Computed values

m-hafnium oxide, Hf-site Ir (Ir$_\text{Hf}$), μ$_{tot}$(q = 0) = 1 μB, μ$_{tot}$(q = -1) = 0 μB | r2SCAN meta-GGA (remark: the host also self-traps holes; such energies were too low in their lab check) | vertical emission energy if radiative (hole capture at charge -1) 1.21 eV | vertical photoionization energy (hole release from charge 0) 2.85 eV